Calculated properties

harmonic transition-state theory on RPBE//rev-vdW-DF2 predicts that the reaction (Cp)* → cyclo[CCHCHCHCH]* + H* on Mo/N-terminated β-Mo2N(001) has a log10 of the forward rate constant in s⁻¹ (200 °C) of 7.7, a log10 of the forward rate constant in s⁻¹ (300 °C) of 8.7, a log10 of the forward rate constant in s⁻¹ (400 °C) of 9.4 and a log10 of the backward rate constant in s⁻¹ (300 °C, per site at unit coverages) of 6.2.
LAK on r2SCAN geometries gives an O atom (bonded to 3 In; 3.35 Å from the defect) at interstitial H (charge +1; as a hydroxyl; nearest metals In at 2.6 Å, In at 2.6 Å, In at 3.0 Å, In at 3.4 Å and In at 3.4 Å) in amorphous InGaO_x (In/Ga = 1/1) (remark: such values missed their lab check; a learned potential made the glass) a quadrupole coupling C_Q of ¹⁷O of 4.97 MHz.
HSE06 gives the N dopant at the O site of amorphous Ga-Zn-O with cation ratio Ga:Zn = 2:1 (remark: a learned potential made the glass; not checked against measurements, and a related check on crystals missed; a single hole may be bound too weakly) a standard deviation over sites of the effective correlation energy U of 0.51 eV.
G0W0@ωB97X-D3(BJ)//ωB97X-D3(BJ) predicts that gaseous MoMeF2 (name: difluoro(methyl)molybdenum) (remark: not checked against measurements) has a binding energy of occupied level 7 (counted from the highest, with levels of like energy grouped) of 14.4 eV, a binding energy of occupied level 8 (counted from the highest, with levels of like energy grouped) of 14.5 eV, a binding energy of occupied level 9 (counted from the highest, with levels of like energy grouped) of 14.6 eV, a binding energy of occupied level 10 (counted from the highest, with levels of like energy grouped) of 14.7 eV, a binding energy of occupied level 11 (counted from the highest, with levels of like energy grouped) of 14.8 eV and a binding energy of occupied level 12 (counted from the highest, with levels of like energy grouped) of 15.0 eV.
LAK on r2SCAN geometries gives a Zn atom (neighbours O at 1.90, 1.95, 1.99 and 2.09 Å; nearest metal Zn at 2.89 Å; 2.65 Å from the defect) at interstitial H (charge +1; as a hydroxyl; nearest metals Zn at 2.5 Å, Zn at 2.5 Å, Zn at 2.5 Å, Zn at 2.6 Å and Zn at 2.8 Å) in amorphous In-Ga-Zn-O (In:Ga:Zn = 5:1:6) (remark: such values missed their lab check; a learned potential made the glass; includes a lasting rearrangement of the glass) a quadrupole coupling C_Q of ⁶⁷Zn of 22.9 MHz and a field-gradient asymmetry η of 0.61.
RPBE on r2SCAN geometries predicts that an extra Na atom in amorphous W64B20N16 (relaxed from the largest voids, mean over sites) (remark: the same calculation in r2SCAN missed its lab check; a learned potential made the glass; single hops understate the barrier to diffusion) has a barrier of the easiest single hop of 1.51 eV and a solution energy at the easiest hop's saddle (against bulk Na) of 4.30 eV.
r2SCAN ΔSCF on r2SCAN+rVV10 geometries gives a C atom (in CH3; bonded to 3 H, and to 3 W of the surface) of the adsorbed product of the step InMe3 → InMe2* + Me* on W(110) (clean surface) (adsorbed at a surface density of 0.88 × 10¹⁴ per cm²) (remark: its lab check passed, but had no case like this; the product may have lower forms) a core-level C 1s binding energy (from the Fermi level, calibrated to one measured line) of 284.45 eV.
r2SCAN+rVV10//rev-vdW-DF2 gives Zn(C2H5)Cl(ads) → Zn(C2H5)(ads) + Cl(ads) on the Ni(111) surface (remark: the same calculation in rev-vdW-DF2 missed its lab check; no saddle, as the path falls straight to the products; a reactant or product has no intact minimum) an energy of the proposed path's top relative to the gas-phase reactant of -1.80 eV.